Calculated properties

When Bi2 Br1 O4 Tm1 (P4/mmm, #123) is calculated with DFT (r2SCAN) (remark: without LO-TO splitting), the highest optical phonon frequency at Γ is 557 cm-1.